low-density a-InGaZnO4 model with ρ = 5.24 g·cm⁻³, O atom (bonded to 2 Ga and 1 Zn at 1.83 to 1.97 Å), defect-free, quenched sample 2 / HSE06 on r2SCAN geometries (remark: such values missed their lab check; a learned potential made the glass) / ¹⁷O C_Q 5.81 MHz